Calculated properties

[HSE06-D3(BJ)//r²SCAN+rVV10] amorphous HfO2 with 6.7 OH/nm², (cyclopentadienyl)indium adsorbed on a full inhibitor layer of (dimethylamino)trimethylsilane (bound by SiMe3(NMe2) + H* → SiC3H9* + C2H7N; 2.5 per nm²), less one molecule per cell,, 1.19 nm² surface unit cell (remark: not checked against measurements; one patch of a glass that a learned potential made): ΔE_ads for the molecularly adsorbed state (negative = stable) = -0.92 eV
[HSE06-D3(BJ)//r²SCAN+rVV10] amorphous SiO2 with 4.1 OH per nm², bis(1-dimethylamino-2-propoxo)nickel adsorbed, 1.45 nm² cell (remark: not checked against measurements; one patch of a glass that a learned potential made; the slab has a lower form): ΔE_ads for the molecularly adsorbed state (negative = stable) = -2.06 eV
[r²SCAN+rVV10] clean (0001) surface of ruthenium, tris(tert-butoxy)(hydroxy)silane adsorbed on a full inhibitor layer of butanethiol (bound by BuSH → C4H9S* + ½ H2; 5.7 per nm²), 1.57 nm² surface unit cell (remark: not checked against measurements): ΔE_ads for the molecularly adsorbed state (negative = stable) = -0.75 eV
[r²SCAN+rVV10] bare TiN(100), bis(1-dimethylamino-2-propoxo)copper adsorbed on a full inhibitor layer of aniline (bound by aniline → C6H6N* + ½ H2; 4.5 per nm²), less one molecule per cell,, 1.78 nm² cell (remark: not checked against measurements; its electronic state is in doubt): ΔE_ads for the molecularly adsorbed state (negative = stable) = -0.86 eV
[r²SCAN+rVV10] clean (110) surface of tungsten, HfCl4 adsorbed on a full inhibitor layer of 1,2-ethanedithiol (bound by ethanedithiol → C2H5S2* + ½ H2; 3.4 per nm²), less one molecule per cell,, 1.48 nm² surface unit cell (remark: not checked against measurements): ΔE_ads for the molecularly adsorbed state (negative = stable) = -2.64 eV